{"formula": "(0001) face of wurtzite-structure ZnO after hydroxylation, carrying 5.6 OH bridges per nm²", "case": "surface Zn atom (bonded to 4 O; 1.3 Å below the adsorbate-free surface's top heavy atom; one of 2 alike) beside reacted EtOH (split into C2H5O (on Zn) and H (on O)), surface concentration Γ = 0.92 nm⁻²", "xc": "PBEsol ΔSCF on r2SCAN+rVV10 geometries", "remark": "the slab has an unscreened polarization field; the slab's own field lowers the top's lines by roughly 0.2 eV against the substrate's; other products may be lower", "Zn 2p3/2 core-level shift with respect to the substrate line [eV]": 0.55}
{"formula": "bare amorphous InGaZnO4", "case": "surface Zn atom (bonded to H and 3 O; 0.9 Å below the adsorbate-free surface's top heavy atom) beside intact adsorbed SiHCl3, coverage 0.86 per nm²", "xc": "PBEsol ΔSCF on r2SCAN+rVV10 geometries", "remark": "its lab check passed, but had no case like this; one small patch, and a learned potential made the glass; partly dissociated, with a bond stretched by over 18%; at best metastable, as a reacted form is lower", "Zn 2p3/2 core-level shift with respect to the substrate line [eV]": 1.29}